a free-standing (001) film of 6 cation layers cut from polar orthorhombic (Pca21) HfO2, polar axis c, 1×2 cell, with 2 × (OH⁻ added on the positive face and H⁺ added on the negative face), doped with 1 Al for Hf and 1 interstitial H per 52 Å² cell, dopants in the middle layers; r²SCAN+rVV10 (remark: not checked against measurements); mean change on doping in the bond vectors of cation layer 1 (counted from the polarization's positive face) 0.04 Å; mean change on doping in the bond vectors of cation layer 2 (counted from the polarization's positive face) 0.10 Å; mean change on doping in the bond vectors of cation layer 3 (counted from the polarization's positive face) 0.23 Å; mean change on doping in the bond vectors of cation layer 4 (counted from the polarization's positive face) 0.05 Å; mean change on doping in the bond vectors of cation layer 5 (counted from the polarization's positive face) 0.03 Å; mean change on doping in the bond vectors of cation layer 6 (counted from the polarization's positive face) 0.01 Å